According to LDA, ordered BaZn₀.₅Cd₀.₅OS (Cm) (remark: doubtful: it includes the strain energy of another functional's geometry) has a ΔEf of -1.93 eV per atom.

At the PBEsol level, Mo at the In position in β-indium monoselenide (1 in 16) shows a total spin moment ms of the cell of 2.951 μB and a largest local magnetic moment (spin contribution) of 2.659 μB.

At the vdW-DF2 level, ZnPtRhTi (I4̄m2) shows a N(E) within ~0.2 eV of EF of 0.371 states/eV per atom and an average electron speed at the Fermi level of 5.448 10⁵ m/s.

At the r²SCAN level, Ti substituting for Sc (site 2 of 2) in Sc6AsS5 (C2/m) (16.7% Ti) shows an a-axis lattice constant of 6.381 angstrom, a lattice parameter b of 11.12 angstrom, a lattice parameter c of 6.379 angstrom, a mean dopant-site bond length (CN = 6) of 2.596 angstrom and a ΔV/V (per-atom volumes) of -1.868 %.

According to PBEsol, the (101̄0) surface plane of CuRh₄Sc₃ (R3̄m) (6.4 Å film) has a surface energy σ of 2.11 J/m2.

According to HSE06, a neutral missing C atom (site 1 of 3) in ordered Zr₀.₂₅Ti₁.₇₅C (Pm) (36-atom cell, from the pure elements) (remark: doubtful: it includes the strain energy of another functional's geometry) has an E_f of 3.04 eV.

At the HISS level, a (100) film of TiHf₂Mg₃N₆ (about 13 Å thick (on the ordered crystal's own axes), with Mn for the outermost Mg) shows a largest local magnetic moment (spin contribution) of 4.211 μB.

At the PBEsol level, a (10-10) film of Sc3RuPt2 (about 12 Å thick ({211} on the underlying cubic axes), with Cu for the outermost Pt) shows a work function of 3.46 eV.

According to AM05, ordered Ta₀.₆₂₅Nb₀.₃₇₅C (P4/mmm) has a N(E) within ~0.4 eV of EF of 0.336 states/eV per atom.

According to PBEsol, the (11-20) surface of La3P2S (P-3m1) (10.5 Å film) has a work function of 2.88 eV.

According to r2SCAN+D3(BJ), a sheet of Si2Te2I (P-1) (2 layers) has an E_vac − E_VBM of 5.04 eV.

At the HSE06+D3(BJ) level, a sheet of titanium monotelluride (P4/nmm) (1 layer) (remark: doubtful) shows a work function of 3.78 eV.